PBE0-D3(BJ)//ωB97X-D3(BJ) predicts that the gas-phase reaction Si(CH3)3(OCH3) + SiH(OSiH3)3 → SiH(CH3)3 + Si(OCH3)(OSiH3)3 (second reactant: a molecular model of a hydride; surface modeled: silica) (remark: not checked against measurements) has an enthalpic barrier at 298 K from infinitely separated reactants along the singlet reaction path of 95.1 kJ mol⁻¹.
CCSD(T)//ωB97X-D3(BJ) predicts that the gas-phase protolysis IrCp(CO)2 + HCl → IrCl(CO)2 + CpH (remark: the same calculation in ωB97M-V missed its lab check on activation energies; a lower saddle may exist; its basis overbinds saddles with such heavy atoms, so the barrier is probably too low) has an enthalpic barrier at 298 K from infinitely separated reactants along the singlet reaction path of 145.6 kJ mol⁻¹.
PBE0-D3(BJ)//ωB97X-D3(BJ) gives the gas-phase silylation NbCl5 + SiH4 → Nb(SiH3)Cl4 + HCl (remark: not checked against measurements) an enthalpic barrier at 298 K from infinitely separated reactants along the singlet reaction path of 103.0 kJ mol⁻¹.
ωB97M-V//PBE0-D3(BJ) predicts that the gas-phase reaction Bi(OiPr)3 + NH3 → Bi(NH2)(OiPr)2 + iPrOH (remark: not checked against measurements; the barrier from the reactants' complex may be much higher) has a Δ‡H (one step, 298 K, from separated reactants) of 47.9 kJ mol⁻¹, a one-step Gibbs free energy barrier at 298 K and 1 bar relative to the separated reactants of 89 kJ mol⁻¹, a one-step Gibbs free energy barrier at 500 K and 1 bar relative to the separated reactants of 119 kJ mol⁻¹ and a one-step Gibbs free energy barrier at 700 K and 1 bar relative to the separated reactants of 148 kJ mol⁻¹.
PBE0-D3(BJ)//ωB97X-D3(BJ) gives the gas-phase reaction HfCl4 + HOSiH2OSiH2OH → Hf(OSiH2OSiH2OH)Cl3 + HCl (path: direct proton transfer from the second OH; second reactant: a molecular model of a pair of neighbouring silanols; surface modeled: silica) (remark: not checked against measurements; the saddle lies below the separated products) an enthalpic barrier at 298 K from infinitely separated reactants along the singlet reaction path of -62.2 kJ mol⁻¹.
ωB97M-V//ωB97X-D3(BJ) predicts that the gas-phase reaction MoOF4 + cyclo[OSiH2OSiH2] → MoO(OSiH2OSiH2F)F3 (second reactant: a molecular model of a siloxane ring of two Si; surface modeled: silica) (remark: not checked against measurements) has an enthalpic barrier at 298 K from infinitely separated reactants along the singlet reaction path of -32.4 kJ mol⁻¹.
ωB97M-V//ωB97X-D3(BJ) predicts that the gas-phase addition MoO2(acac)2 + NH3 → MoO(acac)2(NH2)(OH) (acac: acetylacetonate) (remark: not checked against measurements) has an enthalpic barrier at 298 K from infinitely separated reactants along the singlet reaction path of 133.8 kJ mol⁻¹.
r2SCAN-D4//ωB97X-D3(BJ) gives gas-phase ligand exchange between SiCl(CH3)3 and SiH2Cl2 to form SiCl2(CH3)2 and SiH2ClCH3 (remark: not checked against measurements) an enthalpic barrier at 298 K from infinitely separated reactants along the singlet reaction path of 227.1 kJ mol⁻¹.
ωB97M-V//PBE0-D3(BJ) predicts that the gas-phase reaction Mo(iPr-amd)3 + NH3 → Mo(NH2)(iPr-amd)2 + HiPr-amd (iPr-amd: N,N'-diisopropylacetamidinato) (remark: not checked against measurements; the saddle lies below the separated products; the barrier from the reactants' complex may be much higher) has a Δ‡H (one step, 298 K, from separated reactants) of 18.5 kJ mol⁻¹, a one-step Gibbs free energy barrier at 298 K and 1 bar relative to the separated reactants of 71 kJ mol⁻¹, a one-step Gibbs free energy barrier at 500 K and 1 bar relative to the separated reactants of 106 kJ mol⁻¹ and a one-step Gibbs free energy barrier at 700 K and 1 bar relative to the separated reactants of 139 kJ mol⁻¹.
CCSD(T)//ωB97X-D3(BJ) predicts that the reaction of SiH2Cl2 with CH3CH(CH3)OH to form SiH2ClOCH(CH3)2 and HCl in the gas phase (remark: the same calculation in ωB97M-V missed its lab check on activation energies) has an enthalpic barrier at 298 K from infinitely separated reactants along the singlet reaction path of 30.7 kJ mol⁻¹.
CCSD(T)//PBE0-D3(BJ) gives the gas-phase reaction InH2(OEt) → InH3 + MeCHO (remark: not checked against measurements) a one-step enthalpy of the transition state relative to the reactants at 298 K of 109.8 kJ mol⁻¹.
PW6B95-D3(BJ)//ωB97X-D3(BJ) predicts that gas-phase ligand exchange between NbCl5 and SiH2I2 to form NbCl4I and SiH2ClI (remark: not checked against measurements) has an enthalpic barrier at 298 K from infinitely separated reactants along the singlet reaction path of 52.3 kJ mol⁻¹.
CCSD(T)//ωB97X-D3(BJ) predicts that the silyl-transfer reaction Ga(CH3)3 + SiH4 → Ga(SiH3)(CH3)2 + CH4 in the gas phase (remark: not checked against measurements; its basis overbinds saddles with such heavy atoms, so the barrier is probably too low) has an enthalpic barrier at 298 K from infinitely separated reactants along the singlet reaction path of 144.8 kJ mol⁻¹.
RPBE//PBE0-D3(BJ) predicts that the gas-phase reaction Al(CH3CH2CH2CH2)(CH3)2 → Al(C2H5)(CH3)2 + C2H4 (remark: the same calculation in ωB97M-V missed its lab check on main-group barriers) has an Eyring activation enthalpy at 298 K (single step) of 140.2 kJ mol⁻¹.
r2SCAN-D4//ωB97X-D3(BJ) predicts that the gas-phase oxidative addition Rh(Me-amd)(CO)2 + H2 → RhH2(Me-amd)(CO)2 (Me-amd: N,N'-dimethylacetamidinate) (remark: the same calculation in ωB97M-V missed its lab check on activation energies) has an enthalpic barrier at 298 K from infinitely separated reactants along the singlet reaction path of 70.3 kJ mol⁻¹.
PBE0-D3(BJ) predicts that the gas-phase reaction VO(OtBu)3 → VO(OH)(OtBu)2 + Me2C=CH2 (remark: not checked against measurements) has a one-step enthalpy of the transition state relative to the reactants at 298 K of 216.5 kJ mol⁻¹ and a single-step entropy of the transition state relative to the reactants at 298 K and 1 bar of 20 J/(mol K).
CCSD(T)//PBE0-D3(BJ) gives the gas-phase reaction MoOCl3 + SiH4 → Mo(O)HCl2 + SiH3Cl (remark: not checked against measurements) a Δ‡H (one step, 298 K, from separated reactants) of 51.0 kJ mol⁻¹.
PBE0-D3(BJ) gives the gas-phase reaction Si3H8 + NH3 → SiH2(SiH3)(NH2) + SiH4 (remark: not checked against measurements; the barrier from the reactants' complex may be much higher) a Δ‡H (one step, 298 K, from separated reactants) of 138.8 kJ mol⁻¹ and an activation entropy at 298 K and 1 bar for a single step, relative to separated reactants of -146 J/(mol K).
ωB97M-V gives the gas-phase reaction Y(NEtMe)3 + H2O → Y(NEtMe)2(OH) + HNEtMe (remark: not checked against measurements; the saddle lies below the separated products; the reactants first form a complex; the barrier from the reactants' complex may be much higher) a Δ‡H (one step, 298 K, from separated reactants) of -89.1 kJ mol⁻¹, a one-step Gibbs free energy barrier at 298 K and 1 bar relative to the separated reactants of -47 kJ mol⁻¹, a one-step Gibbs free energy barrier at 500 K and 1 bar relative to the separated reactants of -16 kJ mol⁻¹, a one-step Gibbs free energy barrier at 700 K and 1 bar relative to the separated reactants of 14 kJ mol⁻¹ and an activation entropy at 298 K and 1 bar for a single step, relative to separated reactants of -143 J/(mol K).
r2SCAN-D4//PBE0-D3(BJ) predicts that the gas-phase reaction SiF3(OMe) → SiHF3 + HCHO (remark: not checked against measurements) has a one-step enthalpy of the transition state relative to the reactants at 298 K of 319.9 kJ mol⁻¹.
r2SCAN-D4//PBE0-D3(BJ) predicts that the gas-phase reaction GeCl4 + H2O → GeCl3(OH) + HCl (remark: not checked against measurements; the barrier from the reactants' complex may be much higher) has a Δ‡H (one step, 298 K, from separated reactants) of 76.9 kJ mol⁻¹.
ωB97M(2)//PBE0-D3(BJ) predicts that the gas-phase reaction HfBr4 + NH3 → HfBr3(NH2) + HBr (remark: not checked against measurements; the barrier from the reactants' complex may be much higher) has a Δ‡H (one step, 298 K, from separated reactants) of 79.6 kJ mol⁻¹.
PBE0-D3(BJ)//ωB97X-D3(BJ) predicts that the gas-phase ligand exchange SiHCl3 + BCl3 → SiCl4 + BHCl2 (remark: not checked against measurements) has an enthalpic barrier at 298 K from infinitely separated reactants along the singlet reaction path of 100.4 kJ mol⁻¹.
ωB97M(2)//PBE0-D3(BJ) predicts that the gas-phase reaction SiH3(NMe2) + HF → SiH2F(NMe2) + H2 (remark: not checked against measurements; the barrier from the reactants' complex may be much higher) has a Δ‡H (one step, 298 K, from separated reactants) of 105.8 kJ mol⁻¹.